Calculated properties

- ordered AlP0.625Sb0.375 [Amm2]: DFT (PBEsol) theoretical VBM–CBM gap 0.58 eV
- Na2Se5 [C2/m]: MACE-MPA-0 (machine-learned potential) atomic volume 26.6 Å^3/atom